First-principles data

## Hf6ZnSn2, (10-10) surface slab, about 13 Å thick (on the ordered crystal's own axes), with Pb for the outermost Sn
DFT-LDA results
remark: doubtful: the average over energy may be far from the value at the Fermi level itself, and can even change the other way
electronic DOS in a window of about ±0.2 eV centered on the Fermi energy: 1.069 states/eV per atom